Within r2SCAN, U2WC3 (space group R-3m) is found to have a magnetic moment per atom of 0.00 μB/atom.